- bare hexagonal La2O3(0001), F atom (in ClF; bonded to Cl) of reacted ClF3 (split into ClF (on La) and 2 × F (on La)), coverage 0.83 per nm²: r2SCAN ΔSCF on r2SCAN+rVV10 geometries (remark: its lab check passed, but had no case like this; other products may be lower; a little less sure, as it converged slowly) EB(F 1s) (adsorbate-free surface E_vac = 0, calibrated to one experimental line) 689.61 eV
- hydroxylated anatase TiO2(001), with 4.7 terminal OH per nm², F atom (bonded to Ti of the surface; one of 2 alike) of reacted F2 (split into 2 × F (on Ti)), coverage 0.78 per nm²: HSE06 ΔSCF on r2SCAN+rVV10 geometries (remark: its lab check passed, but had no case like this; the real surface's full reconstruction is left out; other products may be lower) EB(F 1s) (adsorbate-free surface E_vac = 0, calibrated to one experimental line) 689.66 eV